* FePt12O16 (space group Fm-3): r2SCAN+U volume 12.3 Å³/atom
* Mo3C2 (space group R-3m): DFT (r2SCAN) volume 11.7 Å³/atom